formula, symmetry, case, theory, remark, result
SrAu2Te2, I4/mmm, -, r2SCAN, -, volume per atom 27 Å³ per atom
Mn-Ru-Al compound Mn2RuAl3, "P4/mmm, #123", -, PBEsol, -, minimum optical phonon frequency ω_min at the Γ point (imaginary modes negative) 142.6 cm^-1
Ba-Sr-Zn compound BaSrZn, "F-43m, #216", -, PBEsol, -, formation energy 0.0 eV/atom
Al2B3N5, I-4m2, -, PBEsol, without LO-TO splitting, highest-frequency Γ mode without LO–TO splitting 1118 cm^-1
copper cadmium aluminum sulfide (CuCdAlS3), "Cm, #8", "+2% biaxial strain parallel to (001), zero out-of-plane strain", r2SCAN, without LO-TO splitting, highest-frequency Γ mode without LO–TO splitting 452 cm^-1
Sr2ScSbO6, C2/m, -, optB88-vdW, -, formation energy -3.1 eV/atom
indium gallium phosphide (InGa6P7), "R3m, #160", "(0001) biaxial strain, ε = +1%", r2SCAN, -, energy difference ΔE with respect to the unstrained lattice 2.466 meV per atom; average in-plane stress (tensile positive) 1.849 GPa
zinc aluminum indium oxide (ZnAlInO4), "Imma, #74", -, vdW-DF, -, volume per atom 12 Å³ per atom